{"formula": "Cd-doped wurtzite ZnO with Cd on 4.17% of cation sites", "case": "stress-free, one quasi-random Zn46Cd2O48 cell", "xc": "r2SCAN meta-GGA", "remark": "not checked against measurements", "stiffened longitudinal acoustic velocity along c [km/s]": 6.36}
{"formula": "Ca-doped wurtzite Zn₀.₆₇Mg₀.₃₃O with Ca on 4.17% of cation sites", "case": "stress-free, one quasi-random Zn30Mg16Ca2O48 cell", "xc": "DFT-LDA", "remark": "not checked against measurements", "stiffened longitudinal acoustic velocity along c [km/s]": 6.74}